Calculated properties

With LAK on r2SCAN geometries, we obtain for a Ga atom (bonded to 4 O and 1 H; to 5 O without the defect; 1.78 Å from the defect) at an O vacancy holding two H (charge +2; as one H on metal and a hydroxyl; the missing O was bonded to 1 In, 1 Ga and 1 Zn; nearest metals Ga at 2.1 Å, Zn at 2.2 Å, In at 2.7 Å, Ga at 2.8 Å and Zn at 3.1 Å) in amorphous oxide with a metal composition of In:Ga:Zn = 1:4:1 (remark: such values missed their lab check; a learned potential made the glass) a gallium-71 quadrupolar coupling C_Q of 9.8 MHz.
With rev-vdW-DF2, we obtain for the reaction cyclo[C(CH)CHCHCHCH]* → cyclo[CCHCHCHCH]* + CH* on Si-terminated HfSi(210) (axes b < c < a) a C···C distance in the TS, breaking bond of 2.00 Å, a transition-state imaginary-mode wavenumber with immobile slab atoms, sign dropped of 491 cm⁻¹, a net Bader charge of the adsorbate at the transition state of -2.04 e and a ZPVE correction to the forward barrier height of -0.10 eV.
Calculations on HfO2:(La,Nb) in the polar Pca2₁ phase, on 6.25% and 6.25% of cation sites respectively ((001) film, -2% biaxial strain, Hf28La2Nb2O64 SQS cell, homogeneous polarization switching with polar and spacer layers interchanged) with r2SCAN+rVV10 (remark: this method missed its lab check; real films switch at far lower fields) yield an intrinsic coercive field from the maximum slope of the switching path, forward of 14.4 MV/cm and a backward intrinsic coercive field (maximum-slope estimate from the switching path) of 15.2 MV/cm.
With optB88-vdW//rev-vdW-DF2, we obtain for Al(CH3CH(CH2)CH3)3Cl(ads) on NiAl(100) (Al termination) (remark: the same calculation in rev-vdW-DF2 missed its lab check) a reaction energy to form it from solid aluminum and gaseous CH4, HCl and H2 of 3.81 eV.
With rev-vdW-DF2, we obtain for the band of the bend of SiH bonded to two Si and Sn (the lower in wavenumber of 2 such; one mode per cell) at the reacting site after the step H* + H* → H2(g) (at neighbouring atoms of two dimers in one row (Si-H and Sn-H)) on H-covered Si(001)-2×1 (2.4 nm² cell) (remark: the product may have lower forms) a harmonic wavenumber of 555 cm⁻¹.
Calculations on the reaction Ir(hfac)(CO)2* → Ir(hfac)(CO)* + CO* on Ir(211) precovered with 7.7 NH per nm² (1.82 nm² cell, hfac: hexafluoroacetylacetonate) with harmonic transition-state theory on RPBE//rev-vdW-DF2 (remark: an adsorbed state may be short-lived; it may split as it lands; may be too fast, as any rise to the separated fragments isn't counted; the reactant is unbound in this method, so this means little) yield a log10(k_f/s⁻¹) at 200 °C of 13.0, a log10(k_f/s⁻¹) at 300 °C of 13.1 and a log10(k_f/s⁻¹) at 400 °C of 13.1.
With PBEsol, we obtain for B transport along the (10-12)/[1-210] symmetric tilt grain boundary in hexagonal close-packed Ru (remark: the same calculation in r2SCAN missed its lab check) an activation energy for migration of interstitial B along [1-210] of 0.89 eV and an activation energy for migration of interstitial B along [10-1-1] of 2.64 eV.
With r2SCAN, we obtain for an O atom (neighbours Ga at 1.80 Å (which has 4 O), In at 2.09 Å (5 O), In at 2.15 Å (5 O); 3.24 Å from the defect) at an O vacancy (charge +2; the missing O was bonded to 2 Ga and 1 Zn; nearest metals Ga at 1.7 Å, Ga at 2.3 Å, Zn at 2.5 Å, Ga at 3.4 Å and Zn at 3.7 Å) in amorphous oxide with a metal composition of In:Ga:Zn = 2:3:1 (remark: such values missed their lab check; a learned potential made the glass; includes a lasting rearrangement of the glass) a C_Q(¹⁷O) of 5.14 MHz and a η_Q of 0.73.
With LDA, we obtain for Al,H-codoped t-Hf0.5Zr0.5O2 (P42/nmc) with 3.12% Al on the cation sublattice and 1.56% H on the anion sublattice (zero pressure, one Zr16Hf15AlO63H SQS) (remark: the same calculation in r2SCAN+rVV10 missed its lab check) a relative energy (polar Pca2_1 phase = 0) of 25.0 meV per formula unit.
Calculations on a N substitutional on P neighboring the H interstitial in zinc-blende indium phosphide [F-43m] (charge 0, spin 1/2, about C3v symmetry, nucleus: P with 4 In at 2.56 to 2.59 Å, 4.92 Å from the atom with the most spin, mean of 6 alike) with DD-PBE0 on HSE06 geometries (remark: the isotropic part lacks core polarization) yield a ³¹P isotropic hyperfine interaction a_iso of 8.26 MHz and a dipolar ³¹P hyperfine coupling T (A∥ = A_iso + 2T) of 1.93 MHz.
With PBEsol ΔSCF on r2SCAN geometries, we obtain for a Zr substitutional on Hf neighboring the N interstitial in monoclinic hafnium oxide [P21/c] (charge +1, atom: O with 1 N at 1.46 Å, 2 Hf at 2.13 to 2.36 Å and 1 Zr at 2.23 Å, 1.5 Å from the defect) (remark: such values missed their lab check) an O 1s core-level shift relative to the same site in the perfect crystal of 2.36 eV and an O 1s core-level shift with respect to the site-averaged pristine bulk value of 2.12 eV.
Calculations on V_O containing one H in amorphous In_1Ga_1Sn_1O_x (mean across sites) with r2SCAN + transition-state theory (remark: a learned potential made the glass; not checked against measurements; in r2SCAN it would probably ionise first at some sites) yield a log10 of the rate in Hz at 100 °C for the lowest-barrier hop that takes H off a metal and into a hydroxyl, charge +1 of -1.9, a log10 of the rate in Hz at 250 °C for the lowest-barrier hop that takes H off a metal and into a hydroxyl, charge +1 of 2.3 and a log10 of the rate in Hz at 400 °C for the lowest-barrier hop that takes H off a metal and into a hydroxyl, charge +1 of 4.7.
Calculations on the recoil ejection of H from the surface of reconstructed OH-terminated amorphous Al2O3 (PKA: outermost H with 1 H–O bond to the surface, E_PKA = 6.896 eV, direction: outward normal, cell: 1.11 nm², temperature: 0 K, one trajectory) with r2SCAN molecular dynamics (remark: a learned potential made the glass) yield an E_⊥(H) at t = 1.53 fs of 5.39 eV, an E_⊥(H) at t = 3.38 fs of 2.72 eV, an E_⊥(H) at t = 6.3 fs of 0.88 eV, an E_⊥(H) at t = 11.68 fs of 0.26 eV and an E_⊥(H) at t = 19.29 fs of 0.18 eV.
Calculations on a Zn atom (bonded to 4 O at 1.87 to 2.08 Å) in amorphous oxide with a metal composition of In:Ga:Zn = 2:1:3 (quenched sample no. 4, free of defects) with LAK on r2SCAN geometries (remark: such values missed their lab check; a learned potential made the glass; the sign means little, as η is near 1) yield a C_Q (e²qQ/h) of ⁶⁷Zn of -26.9 MHz.
Calculations on an In atom (bonded to 5 O; 3.70 Å from the defect) at an O vacancy (charge +2; the missing O was bonded to 3 In; nearest metals In at 1.9 Å, In at 2.0 Å, In at 2.2 Å, In at 3.7 Å and In at 3.9 Å) in In-Zn-O in the amorphous phase (In:Zn at. ratio 5:1) with HSE06 on r2SCAN geometries (remark: such values missed their lab check, which had only other elements; a learned potential made the glass) yield a ¹¹⁵In quadrupolar coupling constant C_Q of -174 MHz.
With r2SCAN on PBEsol geometries, we obtain for randomly distributed substitutional W on Ni sites in nickel monosilicide [Pnma] (12.0 defects per 100 lattice sites, i.e. 24% of the Ni sublattice) (remark: a cell changed shape, which a film might not allow) a density of states at the Fermi level of 0.36 states/(eV atom).
With LAK on r2SCAN geometries, we obtain for an O atom (bonded to 4 In; 3.20 Å from the defect) at interstitial H (charge -1; as a hydroxyl; nearest metals In at 2.5 Å, In at 2.7 Å, In at 2.7 Å, In at 2.7 Å and In at 2.8 Å) in In-Ga-O in the amorphous phase (In:Ga at. ratio 2:1) (remark: such values missed their lab check; a learned potential made the glass; metals trap two of the electrons, and in HSE06 such forms are almost never as stable as charge +1; includes a lasting rearrangement of the glass) a C_Q(¹⁷O) of -3.47 MHz.
With RPBE, we obtain for a Ge dangling bond (backed by two O and one Ge) near the interface of GeO2 on Ge(001) (model 2) (1.1 Å into the amorphous GeO2 from interface 1, total charge 0, reaction: Ge-H → bare Ge + H on a nearby anion) (remark: one path at one site in one model; not checked against measurements) a forward reaction barrier of 0.78 eV.
With ωB97M-V/C-PCM//B3LYP-D4, we obtain for the aqueous cleavage of the Hf-O bond of Hf(OH)3-OY(OH)2(H2O) (a cluster model of doped or mixed HfO2) by HF (3 further explicit waters, etchant at 1 mol/L, a path on which the metal first binds the new group) (remark: this method missed its lab check; a structure keeps a stray imaginary mode; includes the metal's uptake of water; the metal may hold too few waters; forms with a further bridge, which can be much lower, were left out) a ΔG(separated reactants → intermediate) at 25 °C, with the bond still intact and a new ligand other than water on the metal of -206.3 kJ mol⁻¹.
Calculations on an O atom (bonded to 3 Ga; 2.68 Å from the defect) at an O vacancy (charge 0; the missing O was bonded to 1 In and 2 Ga; nearest metals Ga at 1.4 Å, In at 1.9 Å, Ga at 2.2 Å, In at 3.6 Å and Ga at 3.7 Å) in In-Ga-O in the amorphous phase (In:Ga at. ratio 1:1) with r2SCAN (remark: not checked against measurements; a learned potential made the glass; with the core hole its sign may differ) yield an initial-state O 1s core-level binding energy shift relative to the O average in the defect-free film of 0.39 eV and an initial-state O 1s core-level binding energy shift relative to the same atom in the defect-free structure of 0.43 eV.
With r2SCAN, we obtain for Ru on the Mo site at the (112)[1-10] symmetric tilt grain boundary in C11b MoSi2 (one impurity atom per 0.82 nm²) (remark: not checked against measurements) an E_seg^FS (substitutional in bulk MoSi2 → lowest-energy site on either fracture surface, negative = bound) of -1.29 eV.
Calculations on a random distribution of hafnium vacancies in dihafnium silicide [I4/mcm] (6.2 defects per 100 lattice sites, i.e. 9% of the Hf sublattice) with PBEsol (remark: not fully relaxed) yield a density of states at the Fermi level of 0.67 states/(eV atom).
With r2SCAN+rVV10, we obtain for the reaction Al(CH3)3(g) → Al(CH3)2* + CH3* (dissociative adsorption) at two atoms of one trimer (bare As and bare As) on clean InAs(111)B(2×2) slab (cell cross-section 1.92 nm² parallel to the surface) (remark: not checked against measurements) an E_ads of the unreacted molecule (negative = bound) of -0.70 eV and an E_rxn at the most stable site found (product vs. separated reactants) of -0.98 eV.
Calculations on the conversion of HOCl and Ge(GeH3)4 to HCl and Ge(GeH3)3(OGeH3) in an aqueous medium (purely implicit solvation in pure water, undissociated molecules at 1 M) with LC-ωPBE-D3(BJ)/SMD//B3LYP-D4 (remark: checked against only a few measurements) yield a reaction free energy at 25 °C of -244.8 kJ mol⁻¹.
With rev-vdW-DF2, we obtain for Al(C2H5)3 adsorbed on Al-terminated γ-TiAl(110) precovered with 8.8 Cl per nm² (1.37 nm² cell) (remark: this method missed its lab check on clean surfaces; the surface itself rearranges; the layer rearranges into a lower form than its reference; an adsorbed state may be short-lived; the search may have missed a lower arrangement of the layer; may include a further rebuilding of the surface; the layer is metastable) an adsorption energy E_ads (negative = bound) of -0.66 eV.
With dielectric-dependent r2SCAN hybrid on r2SCAN geometries, we obtain for calcium on the aluminum sublattice at a threading mixed dislocation with b = 1/3⟨11-23⟩ in aluminum nitride [P63mc] (b = (1/3)⟨11-23⟩, u = [0001], gliding on (1-100), lowest-energy core of those found, linear defect density 1/(10.0 Å)) (remark: the same calculation in r2SCAN missed its lab check in Si; may not be converged with the cell's size) an E_b to the dislocation (q = -1, E_b > 0 attractive) of 3.11 eV.
With PBEsol, we obtain for antipolar orthorhombic Pbca ZrO2 with a lanthanum cation fraction of 6.25% and a compensating oxygen-vacancy concentration of 1.56% of O sites (+1% biaxial strain relative to the polar phase's (001) plane, lowest-energy orientation for this phase, one Zr30La2O63 SQS cell) (remark: not checked against measurements) an energy relative to the polar orthorhombic Pca2_1 film of -7.3 meV per formula unit.
With r2SCAN, we obtain for the N interstitial in cubic gallium arsenide (most stable configuration of each charge state) (remark: the spin is unsure; one charge would lose its carrier to a band) a (1+/0) donor level above the valence band of -0.25 eV, a pressure coefficient of the (+1/0) transition level relative to the valence band maximum of -8 meV/GPa and a pressure coefficient of the (+1/0) transition level relative to the conduction band, as depth below the CBM of 119 meV/GPa.
With HSE06//r2SCAN+rVV10, we obtain for the reaction N(surface) + 3 HF(g) → 3 F(surface) + NH3(g) on a-Si3N4 with F and NH (rearranged) in which 5.2 N per nm² have each become 3 F (simulation cell with a 1.16 nm² cross-section parallel to the surface) (remark: not checked against measurements; a rebuilt layer, which a real surface needn't reach; its edge-sharing tetrahedra may be unusually reactive; one patch of a glass that a learned potential made) an avg. reaction energy, zero to current coverage of -3.42 eV and a mean energy change of the reaction on going from 3.4 nm⁻² to this coverage of -3.14 eV.
With ωB97M-V//r2SCAN+rVV10, we obtain for the reaction O-Mn(iPr-amd)* + NH3 → O-Mn(NH2)* + HiPr-amd (co-reactant's ligand exchange; following O-H* + Mn(iPr-amd)2 → O-Mn(iPr-amd)* + HiPr-amd; the grafted Mn is bonded to one O and one OH of the surface; iPr-amd = N,N'-diisopropylacetamidinato) on hydroxylated α-cristobalite SiO2(101) with 4.9 single silanols per nm² (cell cross-section 1.63 nm² parallel to the surface) (remark: not checked against measurements; includes a rearrangement after desorption; other bonds change too) a desorption energy of the gaseous product of -0.09 eV.
With r2SCAN-D4//ωB97X-D3(BJ), we obtain for the gas-phase abstraction step Al(CH3CH(CH3)O)(CH3)2 + O → Al(CH3C(CH3)O)(CH3)2 + OH a 298 K reaction enthalpy of -72.0 kJ mol⁻¹.
Calculations on an H atom (neighbours Zn at 1.53 Å (which has 3 O), Ga at 2.00 Å (3 O); nearest O at 2.44 and 2.62 Å) at an O vacancy holding two H (charge 0; as two H on metals; the missing O was bonded to 1 In, 1 Ga and 1 Zn; nearest metals Ga at 1.8 Å, Zn at 1.9 Å, In at 2.2 Å, Ga at 3.2 Å and Ga at 3.5 Å) in amorphous In-Ga-Zn oxide (In:Ga:Zn = 3:2:1) with LAK on r2SCAN geometries (remark: such values missed their lab check, which had only other elements; a learned potential made the glass) yield a ²H NMR quadrupolar coupling parameter C_Q of 0.082 MHz and a η_Q of 0.19.